Computed values

Compound	Symmetry	Case	Functional	Remark	Result
akimotoite (MgO3Si)	-	Cr_Si, 1 out of 8	r²SCAN	-	total magnetic moment per cell 2 μB; maximum local spin moment 1.829 μB
Ta2WMo2 intermetallic	Fmm2, orthorhombic	(0 1 0) facet, thickness t = 6.8 Å	r2SCAN+SOC	-	density of electronic states g(E) within roughly 0.2 eV on either side of the Fermi level 0.931 states/eV per atom
AgAl7 intermetallic	P4/mmm, tetragonal	neutral V_Al (site 4 of 4), 32-atom supercell, Al-rich conditions	r²SCAN	doubtful	energy of formation 0.62 eV
O2Sb3Sr6	-	thin film exposing the (101) face, thickness ≈ 15 Å, indices referred to the ordered cell	PBEsol	-	lattice parameter a 4.942 angstrom; cell parameter along the b axis 26.77 angstrom; mean NN distance 2.686 angstrom; z_max − z_min of the atomic positions 13.72 angstrom